Computed values

rock salt lead selenide in No. 225, interstitial Pt by DD-RSH-CAM → closest platinum–selenium distance, charge state 0 2.40 angstrom
ordered Mg$_{0.25}$Zn$_{0.75}$Se in No. 215, Pt substitutional on Mg, alloy with an ordered atomic arrangement by r²SCAN → closest platinum–selenium distance, charge state 0 2.49 angstrom, Pt off-site displacement, q = 0 0.28 angstrom, closest platinum–selenium distance, charge state -1 2.52 angstrom, Pt off-site displacement, q = -1 0.04 angstrom, closest platinum–selenium distance, charge state -2 2.42 angstrom, Pt off-site displacement, q = -2 0.69 angstrom